First-principles data

Task: estimate the rev-vdW-DF2 result for CH<sub>3</sub>N(CH<sub>2</sub>)CH<sub>2</sub>CH<sub>2</sub>N on Co/Si-terminated CoSi<sub>2</sub>(110).
Answer: minimum adsorbate–surface C–Si distance 1.96 Å, minimum adsorbate–surface N–Co distance 2.12 Å, minimum adsorbate–surface N–Si distance 1.75 Å, longest intra-adsorbate C-N bond length 1.50 Å and d(C–C) in the adsorbate 1.53 Å

Q: What does rev-vdW-DF2 give for CH<sub>2</sub>C(CH<sub>2</sub>)NC adsorbed on Ni-terminated δ-Ni<sub>2</sub>Si(100) (axes b < a < c) precovered with 7.6 Si per nm² (slab cell with a surface area of 1.05 nm²)?
A: The minimum adsorbate–surface C–Si distance is 1.86 Å, the minimum adsorbate–surface C–Ni distance is 1.89 Å, the longest intra-adsorbate C-N bond length is 1.34 Å, the r<sub>max</sub>(C–C), adsorbate-internal bonds is 1.47 Å and the longest intra-adsorbate C-H bond length is 1.10 Å.

Q: What does rev-vdW-DF2 give for CO on the Si-terminated (110) surface of Mo<sub>3</sub>Si precovered with 17.0 O/nm² (slab cell with a surface area of 1.35 nm²) (remark: the surface itself rearranges; the layer rearranges into a lower form than its reference; the search may have missed a lower arrangement of the layer; may include a further rebuilding of the surface)?
A: The minimum adsorbate–surface C–Si distance is 2.03 Å and the C-O bond length of the adsorbed species is 1.13 Å.